{"formula": "delta′-Ti₂N", "case": "biaxial ε_∥ = +0.75%, (110) plane", "xc": "v2-sregTM", "electronic DOS in a window of about ±0.2 eV centered on the Fermi energy [states/eV per atom]": 0.429}
{"formula": "GdNiBi2", "sg": "P4/nmm", "xc": "HSE", "electronic DOS in a window of about ±0.2 eV centered on the Fermi energy [states/eV per atom]": 0.416, "spin polarization ratio near the Fermi energy [%]": -4.88, "highest spin moment of any atom [μ_B]": 6.912}
{"formula": "V₅CrRu₄", "sg": "P4/mmm, No. 123", "xc": "r²SCAN", "electronic DOS in a window of about ±0.2 eV centered on the Fermi energy [states/eV per atom]": 1.112, "shear modulus (VRH average) [GPa]": 104.4, "polycrystalline Young's modulus (Hill) [GPa]": 277.1, "elastic constant C11 [GPa]": 416.6, "elastic constant C12 [GPa]": 187.5, "elastic constant C13 [GPa]": 195.5}
{"formula": "PdAg₂Sn₄", "sg": "C2/m, No. 12", "xc": "HSE", "electronic DOS in a window of about ±0.2 eV centered on the Fermi energy [states/eV per atom]": 0.303}
{"formula": "VCoGe₂", "sg": "P4/nmm, No. 129", "case": "biaxial ε_∥ = +1%, (001) plane", "xc": "HSE", "electronic DOS in a window of about ±0.2 eV centered on the Fermi energy [states/eV per atom]": 0.389, "strain energy per atom [meV/atom]": 2.570, "average of the two in-plane principal stresses (tension taken as positive) [GPa]": 3.103}
{"formula": "IrRu8", "sg": "I4/mmm", "xc": "AM05", "electronic DOS in a window of about ±0.2 eV centered on the Fermi energy [states/eV per atom]": 1.031}
{"formula": "HBr", "sg": "Fm3̄m, No. 225", "xc": "LDA", "electronic DOS in a window of about ±0.2 eV centered on the Fermi energy [states/eV per atom]": 0.297, "average Fermi velocity [10⁵ m/s]": 3.818, "total energy with respect to the Cmc21 structure [meV/atom]": 964.9}
{"formula": "TiNbN₂", "sg": "P4/mmm, No. 123", "case": "biaxial ε_∥ = -1.6%, (001) plane", "xc": "mBEEF", "electronic DOS in a window of about ±0.2 eV centered on the Fermi energy [states/eV per atom]": 0.441, "average Fermi velocity [10⁵ m/s]": 8.011, "average of the two in-plane principal stresses (tension taken as positive) [GPa]": -11.72}